DFT results

With rev-vdW-DF2, we obtain for CHOH adsorbed on the Ru(0001) surface precovered with 2.9 × 10^14 PF3/cm² (surface cell area 1.02 nm²) (remark: this method missed its lab check on clean surfaces; an adsorbed state may be short-lived) a ΔEf (vs. CH4(g), H2O(g), H2(g)) of 1.11 eV.
With RPBE//rev-vdW-DF2, we obtain for COOH adsorbed on the Mo(110) surface precovered with 1.7 × 10^14 C6H6/cm² (surface cell area 1.75 nm²) (remark: the same calculation in rev-vdW-DF2 missed its lab check on clean surfaces) a ΔEf (vs. H2O(g), CH4(g), H2(g)) of 1.58 eV.
Calculations on CH2OH adsorbed on Rh(211) precovered with 1.7 (EtCp) per nm² (1.78 nm² cell) with RPBE//rev-vdW-DF2 (remark: the same calculation in rev-vdW-DF2 missed its lab check on clean surfaces) yield a ΔEf (vs. CH4(g), H2O(g), H2(g)) of 1.48 eV.
Calculations on Ir(C2H4)2Cp adsorbed on Ir(111) precovered with 7.4 O per nm² (surface cell area 1.61 nm²) with optB88-vdW//rev-vdW-DF2 (remark: the same calculation in rev-vdW-DF2 missed its lab check on clean surfaces) yield a formation energy (against Ir(C2H4)2Cp(g)) of -1.56 eV and an E_ads − E_ads(clean surface), positive if weaker of -0.44 eV.
Calculations on SiH2I adsorbed on the Si-terminated Mo3Si(110) surface pre-covered by 8.9 Cl nm⁻² (surface cell area 1.35 nm²) with RPBE//rev-vdW-DF2 (remark: the same calculation in rev-vdW-DF2 missed its lab check on clean surfaces; the layer rearranges into a higher form than its reference, and a lower one may exist) yield a ΔEf (vs. SiH4(g), HI(g), H2(g)) of 1.07 eV.
With rev-vdW-DF2, we obtain for Al(N(CH3)2)Cl adsorbed on Al-terminated D023-ZrAl3(110) (remark: this method missed its lab check) a formation energy (reference states: Al(s), CH4(g), NH3(g), HCl(g), H2(g)) of -1.39 eV.
Calculations on Ru/Si-terminated CsCl-type RuSi(110) precovered with 14.4 F per nm², with SiH3SiH2 adsorbed (surface cell area 0.97 nm²) with optB88-vdW//rev-vdW-DF2 (remark: the same calculation in rev-vdW-DF2 missed its lab check on clean surfaces; the surface itself rearranges; the layer rearranges into a lower form than its reference; an adsorbed state may be short-lived; the search may have missed a lower arrangement of the layer; may include a further rebuilding of the surface; the layer is metastable) yield a formation energy ΔEf with respect to gaseous SiH4 and H2 of 0.40 eV.
With HISS, we obtain for interstitial O in amorphous InGaZnO4 of low density (5.53 g/cm³) (at a site where it rests at charge 0 as a peroxide ion, with O bonded to Zn at 2.00 Å, Ga at 2.05 Å, In at 2.38 Å, and O bonded to Zn at 1.97 Å, Zn at 2.11 Å, Fermi level at the conduction band minimum, against ½O2) (remark: a learned potential made the glass; not checked against measurements, and a related check on crystals missed; one site in one model; includes a lasting rearrangement of the glass) an E_f (q = -2) of -2.16 eV.
With RPBE//rev-vdW-DF2, we obtain for O* on Al/Ir-terminated IrAl(110) bearing 11.7 Al* per nm² (surface cell area 1.02 nm²) (remark: the same calculation in rev-vdW-DF2 missed its lab check on clean surfaces) a formation energy ΔEf with respect to gaseous H2O and H2 of -1.61 eV and an E_ads − E_ads(clean surface), positive if weaker of -1.70 eV.
Calculations on near-interface H interstitial in HfO2/Si(001) (0.8 Å into the amorphous HfO2 from interface 2, the lower (001) face of Si against HfO2, bonded to 1 O at charge +1, bonded to 2 Hf at charge -1, Fermi level at the VBM of Si, against H2 molecules) with HISS (remark: one site in one model; not checked against measurements) yield an E_f (q = +1) of -0.93 eV.
With RPBE//rev-vdW-DF2, we obtain for CH2NC/Si-covered δ-Ni2Si(100) (b < a < c, Ni-terminated, 15.3 Si/nm²) (surface cell area 1.05 nm²) (remark: the same calculation in rev-vdW-DF2 missed its lab check on clean surfaces) a ΔEf (vs. CH4(g), NH3(g), H2(g)) of 4.14 eV and an E_ads − E_ads(clean surface), positive if weaker of 0.04 eV.
With DD-PBE0, we obtain for F on O's site in amorphous In-Ga-Zn oxide (In:Ga:Zn = 3:1:1) (at an O site originally bonded to In at 2.12 Å, In at 2.24 Å, In at 2.34 Å, In at 2.37 Å, Fermi level at the conduction band minimum, against ½F2 and ½O2) (remark: a learned potential made the glass; not checked against measurements; one site in one model; includes a lasting rearrangement of the glass) an E_f (q = +1) of -1.17 eV.